First-principles data

PET-MAD-S 1.6 (machine-learned potential) predicts that SnAgAuInBi (P3m1) (remark: doubtful: the cell and its end members may not have kept one structure) has a mixing enthalpy with respect to P3m1 SnAu2InBi and P3m1 SnAg2InBi of 83.32 meV atom⁻¹.